First-principles data

| Formula | Space group | System | Method | Remark | Result |
|---|---|---|---|---|---|
| pyrochlore La2Ir2O7 | - | oxygen-site chlorine (next to 4 La), on 1 of 28 sublattice sites | mBEEF | - | density of electronic states g(E) within roughly 0.4 eV on either side of the Fermi level 0.395 states/eV per atom |
| HfPtNi4 | F-43m | Cu substituting for Pt, 1 in 4 | HSE06 | - | density of electronic states g(E) within roughly 0.4 eV on either side of the Fermi level 0.521 states/eV per atom |
| VRh3Ga2 | P4/mmm | In substituting for Ga, 1 in 8 | r²SCAN | - | density of electronic states g(E) within roughly 0.4 eV on either side of the Fermi level 0.578 states/eV per atom |
| Cu6AsPS4Se4 | Amm2 | - | r²SCAN+rVV10 | - | density of electronic states g(E) within roughly 0.4 eV on either side of the Fermi level 0.174 states/eV per atom |
| AgAuSb2Te2 | Cm | - | HSE06 | doubtful: it relaxed to a cell whose proportions differ from the given one's by over 8% | density of electronic states g(E) within roughly 0.4 eV on either side of the Fermi level 0.164 states/eV per atom; mixing enthalpy with respect to C2/m AgSbTe and C2/m AuSbTe 10.66 meV per atom |
| tantalum nitride Ta2N | P-31m | nitrogen-site fluorine (site 1 of 2), on 1 of 9 sublattice sites | TASK | - | density of electronic states g(E) within roughly 0.4 eV on either side of the Fermi level 0.382 states/eV per atom |
| Nb3AlC2N2 | P3m1 | - | OFR2 | - | density of electronic states g(E) within roughly 0.4 eV on either side of the Fermi level 0.494 states/eV per atom |
| Ca-Mg-Hf compound CaMg14Hf | P4/mmm | neutral vacant magnesium site (site 2 of 5), periodic cell with 32 atoms | PBEsol | - | density of electronic states g(E) within roughly 0.4 eV on either side of the Fermi level 0.596 states/eV per atom |
| Ba-Rh-Al compound BaRhAl6 | P4/mmm | neutral vacant aluminum site (next to 3 Al and 2 Rh), periodic cell with 32 atoms | optPBE-vdW | - | density of electronic states g(E) within roughly 0.4 eV on either side of the Fermi level 0.445 states/eV per atom |
| cobalt platinum selenide CoPtSe4 | - | neutral selenium antisite on the cobalt site in a sheet, periodic cell with 36 atoms | N12 | - | density of electronic states g(E) within roughly 0.4 eV on either side of the Fermi level 0.612 states/eV per atom |
| Ni-Cu compound Ni2Cu13 | P-1 | neutral interstitial carbon atom, periodic cell with 30 atoms | HSE06 | - | density of electronic states g(E) within roughly 0.4 eV on either side of the Fermi level 0.261 states/eV per atom |
| barium zinc germanide Ba4Zn3Ge | Pmm2 | - | PBEsol | - | density of electronic states g(E) within roughly 0.4 eV on either side of the Fermi level 0.859 states/eV per atom |
| tin germanide SnGe2 | Cmcm | - | r²SCAN | - | density of electronic states g(E) within roughly 0.4 eV on either side of the Fermi level 0.169 states/eV per atom |
| Hf-Co-Ga compound Hf6CoGa2 | P-62m | - | optPBE-vdW | - | density of electronic states g(E) within roughly 0.4 eV on either side of the Fermi level 1.017 states/eV per atom |
| barium rhodium fluoride BaRhF6 | R-3m | fluorine-site oxygen, 16.7% O doping | AM05 | - | density of electronic states g(E) within roughly 0.4 eV on either side of the Fermi level 0.533 states/eV per atom; spin polarization ratio near the Fermi energy -21.78 %; cell spin magnetic moment 0.528 Bohr magnetons; highest spin moment of any atom 0.263 Bohr magnetons |
| zirconium ruthenium aluminum carbide Zr4RuAlC2 | P-6m2 | - | PBEsol | - | density of electronic states g(E) within roughly 0.4 eV on either side of the Fermi level 0.563 states/eV per atom |
| perovskite Ti3AlC | - | - | N12 | - | density of electronic states g(E) within roughly 0.4 eV on either side of the Fermi level 0.678 states/eV per atom |
| Zr3N2 | R3m | neutral N vacancy (site 1 of 2), 35-atom cell | HSE06 | - | density of electronic states g(E) within roughly 0.4 eV on either side of the Fermi level 0.482 states/eV per atom |
| vanadium boride V3B2 | P4/mbm | vanadium-site copper (6-fold site), 16.7% Cu doping | PBEsol | - | density of electronic states g(E) within roughly 0.4 eV on either side of the Fermi level 0.630 states/eV per atom |
| anti-ThCr2Si2-type La2BiO2 | - | bismuth-site magnesium, 11.1% Mg doping | rev-vdW-DF2 | doubtful: the k-mesh, or the interpolation on it, may be too coarse | density of electronic states g(E) within roughly 0.4 eV on either side of the Fermi level 0.185 states/eV per atom |
| full-Heusler ScCo2Sn | - | scandium-site lutetium, on 1 of 8 sublattice sites | PBEsol | - | density of electronic states g(E) within roughly 0.4 eV on either side of the Fermi level 0.558 states/eV per atom; spin polarization ratio near the Fermi energy 29.85 %; cell spin magnetic moment 8.264 Bohr magnetons; highest spin moment of any atom 0.620 Bohr magnetons |
| Nb-Ru compound Nb3Ru | Pm-3n | niobium-site tantalum, on 1 of 24 sublattice sites | r²SCAN | - | density of electronic states g(E) within roughly 0.4 eV on either side of the Fermi level 0.694 states/eV per atom |
| Ti-Nb compound Ti3Nb13 | Amm2 | titanium-site hafnium (next to 12 Nb and 2 Ti), on 1 of 6 sublattice sites | r²SCAN+SOC | - | density of electronic states g(E) within roughly 0.4 eV on either side of the Fermi level 1.397 states/eV per atom |
| Ir-Pt compound IrPt3 | Pm-3m | iridium-site nickel, on 1 of 8 sublattice sites | r²SCAN | - | density of electronic states g(E) within roughly 0.4 eV on either side of the Fermi level 1.395 states/eV per atom |
| Hf-Ir-Rh-Sn compound HfIrRhSn | I-4m2 | neutral vacant tin site, periodic cell with 32 atoms | PBEsol | doubtful | density of electronic states g(E) within roughly 0.4 eV on either side of the Fermi level 0.332 states/eV per atom |
| Mn-Au-Zn compound MnAu5Zn2 | Pbam | - | optPBE-vdW | - | density of electronic states g(E) within roughly 0.4 eV on either side of the Fermi level 0.427 states/eV per atom; spin polarization ratio near the Fermi energy -24.43 %; highest spin moment of any atom 3.759 Bohr magnetons |
| Au-In-Bi compound Au4InBi | Cmcm | indium-site lead, 12.5% Pb doping | HSE06 | doubtful | density of electronic states g(E) within roughly 0.4 eV on either side of the Fermi level 0.278 states/eV per atom |
| LaIrSbO | P4/nmm | neutral Ir-on-La antisite, 32-atom cell | optB88-vdW | - | density of electronic states g(E) within roughly 0.4 eV on either side of the Fermi level 0.292 states/eV per atom |
| Ir4Co | I4/m | - | PBEsol | - | density of electronic states g(E) within roughly 0.4 eV on either side of the Fermi level 1.131 states/eV per atom; spin polarization ratio near the Fermi energy -1.25 %; highest spin moment of any atom 1.087 Bohr magnetons |
| Nb-Mo compound NbMo8 | I4/mmm | neutral niobium antisite on the molybdenum site (next to 8 Mo), periodic cell with 27 atoms | rev-vdW-DF2 | - | density of electronic states g(E) within roughly 0.4 eV on either side of the Fermi level 0.616 states/eV per atom |
| Ca4RhPd3 | P4/mmm | neutral Pd-on-Rh antisite, 32-atom cell | HSE06 | - | density of electronic states g(E) within roughly 0.4 eV on either side of the Fermi level 0.316 states/eV per atom |
| Si3C4 | Imm2 | silicon-site gallium (site 6 of 6), 8.33% Ga doping | BEEF-vdW | - | density of electronic states g(E) within roughly 0.4 eV on either side of the Fermi level 0.075 states/eV per atom |